r2SCAN+rVV10 predicts that ordered In0.5Ga0.5Sb0.5As0.5 (space group P3m1) has a calculated VBM–CBM gap of 0.00 eV.

DFT-r2SCAN gives Mn3 V2 (space group C2/m) a net magnetization of 0.00 Bohr magnetons per atom.

DFT-HSE06 predicts that Mg1 Pd1 Te1 (space group P-43m) has a calculated VBM–CBM gap of 0.00 eV.

DFT-r2SCAN gives Ga1 O4 Zr1 (space group P1) a ΔHf of -2.65 eV per atom.

DFT-r2SCAN predicts that Fe2 Mo1 O6 (space group R3m) has a magnetization allowing for noncollinear spins of 0.00 T and a stabilisation of the most favourable collinear or non-collinear magnetic structure with respect to FM of 292 meV per magnetic atom.

DFT-r2SCAN gives Ba2 C2 Os1 (space group Cmcm) a crystal density of 6.82 g/cm³, an energy above the convex hull of competing phases of 189 meV/atom, an E_coh of 5.39 eV per atom and a total DOS at the Fermi energy of 0.40 per eV per atom.

DFT-r2SCAN predicts that Tb3Fe2Si3 (space group Cmcm) has a volume per atom of 19.0 Å^3/atom.

DFT-r2SCAN gives YNiRuIrPdZn (space group Cm) an energy above the convex hull of competing phases of 82 meV/atom, an E_coh of 5.09 eV per atom and a total DOS at the Fermi energy of 0.58 per eV per atom.

DFT-r2SCAN gives Fe1 Ni1 (space group Pmma) a r²SCAN-calculated μ_0M_s of 1.86 T, a self-consistent r2SCAN anisotropy field of 0.8 T, a theoretical limit of the maximum energy product (self-consistent r2SCAN) of 681 kJ/m³ and a self-consistent r2SCAN magnetic hardness parameter of 0.47.

DFT-r2SCAN predicts that Ga1 Pt3 Ru3 (space group P4mm) has a net magnetization of 0.00 Bohr magnetons per atom.

r2SCAN+rVV10 predicts that As5 Ru1 Si2 Sn1 (space group P-1) has a volume per atom of 21.5 Å^3/atom.

r2SCAN+U gives In1 La1 Ni1 O6 Ru1 (space group P-1) an energy above the convex hull of competing phases of 34 meV/atom.